Calculated properties

| formula | functional | remark | barrier to pass through the sheet from its deepest site [eV] |
|---|---|---|---|
| one Sc atom on a free-standing 1H-MoTe2 monolayer with a top-bottom Te vacancy pair at the closest possible separation | RPBE on r²SCAN+rVV10 geometries | not checked against measurements; leaving the opening costs more; at its deepest site the atom has taken the place of one Mo, which it pushed off | 0.89 |
| single Ga atom on freestanding pristine monolayer 1H-WSe2 | HSE06+rVV10 on r²SCAN+rVV10 geometries | not checked against measurements | 3.45 |
| one Sb atom on free-standing monolayer GaS with one S vacancy in the upper face | r²SCAN+rVV10 | not checked against measurements; may not be converged | 4.12 |